Simulation summary

According to r2SCAN, H migration by the interstitial mechanism in TiAl3 (I4/mmm) (at the highest saddle for diffusion within the (001) plane, H next to 2 Al and 1 Ti) has a vibrational energy ħω of H in the fixed host (lower of two modes across the path) of 170 meV and a vibrational energy ħω of H in the fixed host (higher of two modes across the path) of 190 meV.
According to r2SCAN, interstitial H (H_i) in orthorhombic NiSi (#62) (most stable site, H next to 3 Ni and 2 Si) has a vibrational energy ħω of H in the fixed host (lowest of three modes) of 90 meV, a vibrational energy ħω of H in the fixed host (middle of three modes) of 106 meV and a vibrational energy ħω of H in the fixed host (highest of three modes) of 122 meV.
According to r2SCAN, interstitial H (H_i) in tetragonal TiAlN2 (#141) (most stable site, H next to 2 Ti and 4 N and 2 Al) has a vibrational energy ħω of H in the fixed host (lowest of three modes) of 148 meV, a vibrational energy ħω of H in the fixed host (middle of three modes) of 181 meV and a vibrational energy ħω of H in the fixed host (highest of three modes) of 230 meV.
At the r2SCAN level, H interstitial migration in hexagonal Ru (#194) (at the highest saddle for diffusion in three dimensions, H next to 3 Ru) shows a vibrational energy ħω of H in the fixed host (lower of two modes across the path) of 225 meV and a vibrational energy ħω of H in the fixed host (higher of two modes across the path) of 232 meV.